Calculated properties

Within ωB97M-V/SMD//B3LYP-D4 with 12 explicit outer waters plus a DLPNO-CCSD(T) correction found without them, the formation of [Ir(C$_2$H$_4$NO$_2$)(H$_2$O)$_4$]²⁺ and 2 H$_2$O from [Ir(H$_2$O)$_6$]³⁺ and C$_2$H$_4$NO$_2$⁻ in aqueous solution (ligand, in any protonation state: glycinate) (remark: the same calculation in ωB97M-V/SMD missed its lab check; the method's mean absolute error on like measurements is 2.3 log units) is found to have a log K for binding at 25 °C of 22.4. Within ωB97M-V/C-PCM//B3LYP-D4 with no outer waters, the formation of [Ga(C$_6$H$_{12}$NO$_4$)(H$_2$O)$_2$]²⁺ and 4 H$_2$O from [Ga(H$_2$O)$_6$]³⁺ and C$_6$H$_{12}$NO$_4$⁻ in aqueous solution (ligand, in any protonation state: bicinate) (remark: the same calculation in ωB97M-V/SMD missed its lab check) is found to have a log K for binding at 25 °C of 32.3. the aqueous-phase conversion of [Ga(H$_2$O)$_6$]³⁺ to [Ga(C$_8$H$_4$O$_4$)(H$_2$O)$_4$]⁺ by uptake of C$_8$H$_4$O$_4$²⁻ and loss of 2 H$_2$O (ligand, in any protonation state: phthalate) was studied in r2SCAN-D4/SMD//B3LYP-D4 with no outer waters (remark: the same calculation in ωB97M-V/SMD missed its lab check; the method's mean absolute error on like measurements is 10.1 log units), where its log K for binding at 25 °C equals 20.8. Within r2SCAN-D4/SMD//B3LYP-D4 with 12 explicit outer waters, the aqueous equilibrium [Ce(H2O)8]³⁺ + C9H6NO⁻ ⇌ [Ce(C9H6NO)(H2O)6]²⁺ + 2 H2O (ligand, in any protonation state: 8-hydroxyquinolinate) (remark: the same calculation in ωB97M-V/SMD missed its lab check; the method's mean absolute error on like measurements is 2.9 log units; Ce's f orbital was held fixed, which can move it by several kJ/mol) is found to have a log K for binding at 25 °C of 7.6. Within ωB97M-V/SMD//B3LYP-D4 with no outer waters, the reaction [Mn(H$_2$O)$_6$]²⁺(aq) + Br⁻(aq) ⇌ [MnBr(H$_2$O)$_5$]⁺(aq) + H$_2$O (remark: this method missed its lab check; the method's mean absolute error on like measurements is 9.3 log units) is found to have a log K for binding at 25 °C of 6.6 and a standard reaction Gibbs energy at 25 °C of -37.4 kJ mol⁻¹.